{"formula": "InPd2Sr", "sg": "P63/mmc", "case": "(11-20) face, 9.2 Å thick layer", "xc": "optB88-vdW", "work function Φ [eV]": 3.3}
{"formula": "ordered Ga0.5Al0.5N", "sg": "Pna21", "case": "(100) face, 8.2 Å thick layer", "xc": "HSE06", "computed E_g [eV]": 3.4}